compound & space group & case & method & remark & result \\
\hline
GaCe & Cmcm, orthorhombic & biaxially strained by -1% in the (001) plane & GGA-PBEsol & doubtful & density of states within about 0.2 eV of the Fermi energy 3.765 states/eV per atom \\
TaNbGe & I4/mmm, tetragonal & - & rSCAN & - & density of states within about 0.2 eV of the Fermi energy 0.516 states/eV per atom \\
Cd$_3$N$_2$ & R-3c, rhombohedral & - & GGA-PBEsol & - & density of states within about 0.2 eV of the Fermi energy 0.119 states/eV per atom \\
AlRe & Pm-3m, cubic & - & OFR2 & - & density of states within about 0.2 eV of the Fermi energy 1.033 states/eV per atom; ⟨v$_F$⟩ 5.669 10⁵ m/s \\
Ti$_2$Co$_3$S$_2$ & R-3m, rhombohedral & in the unit cell of Co$_3$Sn$_2$S$_2$ & DFT-LDA & - & density of states within about 0.2 eV of the Fermi energy 0.916 states/eV per atom; spin polarisation in the vicinity of the Fermi level 18.04 %; largest atomic spin magnetic moment 0.337 Bohr magnetons \\
ordered NiWSi$_{1.5}$Ge$_{0.5}$ & P4mm, tetragonal & under +4.5% shear between [100] and [001] & GAM & - & density of states within about 0.2 eV of the Fermi energy 0.711 states/eV per atom; energy relative to the unstrained structure 9.042 meV/atom; shear stress τ 5.299 GPa \\
NiMnSi$_4$ & P4/mmm, tetragonal & - & WC & - & density of states within about 0.2 eV of the Fermi energy 0.495 states/eV per atom \\
GaMg$_7$ & P-6m2, hexagonal & in the unit cell of Mg$_7$Sn & r²SCAN & doubtful & density of states within about 0.2 eV of the Fermi energy 0.381 states/eV per atom \\